At the rev-vdW-DF2 level, Ir–(cyclic C(CHCH₃)CHCHCHCH) fragment on the Ir(211) surface shows a shortest bond between an Ir atom of the adsorbate and an Ir atom of the surface of 2.56 angstrom, a shortest C–Ir bond length between adsorbate and surface of 2.14 angstrom, an adsorbate Ir–C bond length of 2.07 angstrom and a max. C-C bond length (adsorbate) of 1.53 angstrom.